Computed values

We ran r2SCAN+rVV10 on a free-standing (100) film of 6 cation layers cut from antipolar orthorhombic (Pbca) HfO2 (indexed on a 10.0 × 5.2 × 5.0 Å cell, with 1 × (3 O replaced by 2 N) on each face per 26 Å² cell) (remark: not checked against measurements) and found that its surface stress σs parallel to the 5.04 Å side of the cell (+ tensile, − compressive) is -1.48 N/m, its surface stress perpendicular to the 5.04 Å cell edge (tensile positive) is 1.96 N/m and its unsigned shear surface stress along the cell's 5.04 Å side is 5.41 N/m.